Calculated properties

BiPoBr [P3m1] by r2SCAN+rVV10 => CBM effective mass 0.15 m0
C10H8O6Zn [C2/c] by r2SCAN+rVV10 => CBM effective mass 4.60 m0
Ca2SnIrO6 [P21/c] by r2SCAN => CBM effective mass 11.00 m0
CaMgP2O7 (calcium magnesium pyrophosphate) [P-1] by r2SCAN => CBM effective mass 0.51 m0
C18H15N5O [P-1] by r2SCAN+rVV10 => CBM effective mass 8.10 m0
Tl2NiSnO6 [C2] by r2SCAN+U => CBM effective mass 0.20 m0
Ca2FeN2 [Pnma] by r2SCAN => CBM effective mass 1.30 m0
Zn2MnTe3 [P3m1] by r2SCAN+rVV10 => CBM effective mass 1.30 m0
Co3(AsO4)2 (cobaltous arsenate) [P21/c] by r2SCAN+U => CBM effective mass 0.40 m0
TlNpF5 [Immm] by r2SCAN => CBM effective mass 6.30 m0
Cs3CdI5 [Pnma] by r2SCAN+rVV10 => CBM effective mass 0.52 m0
Cs3Pu(PO4)2 [C2/m] by r2SCAN => CBM effective mass 21.00 m0